When Mg3TiTa3N8 [#166] is calculated with DFT-r2SCAN, the unscreened Drude plasma frequency ħω_p is 3.16 eV, the smallest eigenvalue of the unscreened plasma frequency tensor is 2.61 eV, the position of the lowest plasmon resonance is 1.21 eV, the width of the transparency window above the plasmon is 0.94 eV, the fraction of incident sunlight absorbed by an opaque specimen is 68 % and the luminous transmittance of a 10 nm thick film is 66 %.